formula & space group & case & functional & formation energy [eV atom⁻¹] & experiment \\
\hline
Na$_3$CoF$_6$ & R$\bar{3}$, No. 148 & ISPIN = 1 & r2SCAN+U & -2.70 & - \\
KLi$_6$TaO$_6$ & R$\bar{3}$m, No. 166 & - & DFT (r2SCAN) & -2.39 & - \\
U$_6$Co$_9$B$_4$ & P6/mmm, No. 191 & - & DFT (r2SCAN) & -0.22 & - \\
Ba$_2$LuBiO$_6$ & I4/m, No. 87 & - & DFT (r2SCAN) & -2.68 & - \\
SrPt3Al4 & P4/mmm & no spin & DFT (r2SCAN) & -1.02 & - \\
VWO$_4$ & I4$_1$md, No. 109 & - & DFT (r2SCAN) & -2.42 & - \\
FeCoIr$_2$ & P4/mmm, No. 123 & - & DFT (r2SCAN) & -0.04 & - \\
CsLa$_2$I$_5$ & P4/mbm, No. 127 & - & r2SCAN+rVV10 & -1.65 & - \\
ThIn & Cmcm & - & DFT (r2SCAN) & -0.39 & - \\
LuTiO$_3$ & R3c, No. 161 & - & DFT (r2SCAN) & -3.45 & - \\
LuAgS2 & I41md & - & r2SCANh & -1.54 & - \\
SbBr$_2$Cl & Pnma, No. 62 & - & r2SCAN+rVV10 & -0.81 & - \\
Mn$_2$SbN$_3$ & Cmc2$_1$, No. 36 & - & r2SCAN+rVV10 & -0.15 & - \\
HfSb & P2$_1$3, No. 198 & - & DFT (r2SCAN) & -0.61 & - \\
Cs$_3$Ti$_2$Br$_9$ & P6$_3$/mmc, No. 194 & - & r2SCAN+U+rVV10 & -1.78 & formation enthalpy = -623 kcal/mol \\
AcIr$_2$Be$_2$ & Fddd, No. 70 & - & DFT-PBE & -0.57 & - \\
Cs2Hg3I6Br2 & Cm & - & DFT (r2SCAN) & -0.88 & - \\
HgC$_2$F$_6$ & R$\bar{3}$m, No. 166 & - & r2SCAN+rVV10 & -1.47 & - \\
Cs2KTlF6 & Fm-3m & - & DFT (r2SCAN) & -2.69 & - \\
Ta$_6$MnNi$_2$ & I4/mcm, No. 140 & - & DFT (r2SCAN) & -0.14 & - \\
BiCdO$_2$Cl & P2$_1$/m, No. 11 & - & DFT (r2SCAN) & -1.38 & - \\
KBe$_2$(BO$_3$)F$_2$ & P321, No. 150 & - & DFT (r2SCAN) & -3.03 & - \\
WC-type VN & - & - & DFT (r2SCAN) & -1.35 & VN (Fm-3m): formation enthalpy = -52 kcal/mol (298 K) \\
La$_2$O$_2$Te & I4/mmm, No. 139 & - & DFT-PBE & -3.00 & - \\